amorphous In-Ga oxide (In:Ga = 1:2), O atom (bonded to 1 In and 2 Ga; 3.28 Å from the defect) at an O vacancy holding one H (charge +1; as H on metal; the missing O was bonded to 3 Ga; nearest metals Ga at 1.9 Å, Ga at 2.3 Å, Ga at 2.7 Å, Ga at 2.9 Å and Ga at 2.9 Å) | DFT (r2SCAN) (remark: such values missed their lab check; a learned potential made the glass) | ¹⁷O quadrupole coupling constant (C_Q) -5.14 MHz | asymmetry parameter η of the electric field gradient tensor 0.65
amorphous In-Ga oxide (In:Ga = 3:1), O atom (bonded to 3 In at 2.07 to 2.15 Å), defect-free, quenched sample 6 | LAK on r²SCAN geometries (remark: such values missed their lab check; a learned potential made the glass) | ¹⁷O quadrupole coupling constant (C_Q) 4.12 MHz
In-Zn-O in the amorphous phase (In:Zn at. ratio 1:2), O atom (bonded to 2 In and 2 Zn; 3.16 Å from the defect) at an O vacancy holding two H (charge 0; as two H on metals; the missing O was bonded to 2 In and 2 Zn; nearest metals In at 2.1 Å, Zn at 2.2 Å, Zn at 2.4 Å, In at 2.8 Å and Zn at 3.0 Å) | LAK on r²SCAN geometries (remark: such values missed their lab check; a learned potential made the glass; includes a lasting rearrangement of the glass) | ¹⁷O quadrupole coupling constant (C_Q) 2.89 MHz
amorphous In-Ga-Zn oxide (In:Ga:Zn = 3:2:1), O atom (bonded to 2 In and 1 Zn at 1.88 to 2.06 Å), defect-free, quenched sample 7 | r²SCAN with semicore states (remark: such values missed their lab check; a learned potential made the glass) | ¹⁷O quadrupole coupling constant (C_Q) 4.45 MHz